DFT results

PET-MAD-S 1.6 (machine-learned potential) gives Ba6SeTe3S2 in C2 a shear modulus (Hill average) of 22.09 GPa, a Young's modulus (Hill average) of 54.97 GPa, a Poisson's ratio (Hill average) of 0.244, a longitudinal speed of sound in a polycrystal of 3.675 km/s, a transverse speed of sound in a polycrystal of 2.139 km/s and an elastic Debye temperature of 208.9 K.
DFT-r2SCAN gives Zn2Y2Cu2As3P in Cm a computed band gap of 0.17 eV.